HSE06 hybrid DFT predicts that the complex formed by a B atom occupying an Al lattice site and a S atom occupying a N lattice site in AlN (charge 0, spin 1/2, about Cs symmetry, nucleus: N with 1 B at 1.60 Å and 3 Al at 1.90 to 1.93 Å, 1.6 Å from the atom with the most spin, mean of 2 alike) (remark: this charge is never the stable one) has an a_iso(¹⁴N) of 15.6 MHz, an axial part b of the ¹⁴N hyperfine interaction (A∥ = a_iso + 2b) of 1.64 MHz, a quadrupolar coupling constant C_Q for nitrogen-14 of 1.58 MHz, a η_Q of 0.18, a Voronoi spin population of the atom of 0.042 electrons and a PAW-sphere s spin population of the atom of 0.005 electrons.